DFT results

Tl3AcSc2Te6 in #12; r2SCAN+rVV10; formation energy per atom: -1.1 eV/atom
Sr2CuH6 in #139; r2SCAN; formation energy per atom: -0.4 eV/atom
Na3MnRh2S6 in #12; r2SCAN; formation energy per atom: -1.0 eV/atom
VFe4Ge in #12; r2SCAN; formation energy per atom: -0.1 eV/atom
AgSe2Br in #14; r2SCAN+rVV10; formation energy per atom: -0.2 eV/atom
BaNiCo2Cl8 in #147; r2SCAN+U; formation energy per atom: -1.5 eV/atom
Ga3Sn in Cmcm; r2SCAN; formation energy per atom: 0.2 eV/atom
Tl4Tb3ErS8 in #166; r2SCAN+rVV10; formation energy per atom: -1.7 eV/atom
SrCa4S5 in #12; r2SCAN; formation energy per atom: -2.5 eV/atom
Cs2LaTbS4 in #10; r2SCAN+rVV10; formation energy per atom: -2.2 eV/atom
ScMnAl in Amm2; r2SCAN; formation energy per atom: -0.4 eV/atom
CsCl-type NdHg; r2SCAN; formation energy per atom: -0.6 eV/atom
Zr6CrIn2 in #189; r2SCAN; formation energy per atom: -0.2 eV/atom
HfZr5Zn6 in #65; r2SCAN; formation energy per atom: -0.3 eV/atom
Ti2GeC in #166; r2SCAN; formation energy per atom: -0.8 eV/atom
Zr5Fe4Ru in #123; r2SCAN; formation energy per atom: -0.2 eV/atom
Ca2Pd3Sn in R-3m; r2SCAN; formation energy per atom: -0.8 eV/atom
ScZrCo2 in P4/mmm; r2SCAN; formation energy per atom: -0.3 eV/atom
Cs2TlPaS4 in #10; r2SCAN+rVV10; formation energy per atom: -1.5 eV/atom
Ni15PtGe4 in #123; r2SCAN; formation energy per atom: -0.2 eV/atom
Sc4PdInAl2 in #166; r2SCAN; formation energy per atom: -0.6 eV/atom
RbMg(CO3)2 in C2/c; r2SCAN; formation energy per atom: -1.8 eV/atom
cobalt(II) metasilicate in #61; r2SCAN+U; formation energy per atom: -2.4 eV/atom
KPaS2 in #166; r2SCAN+rVV10; formation energy per atom: -1.7 eV/atom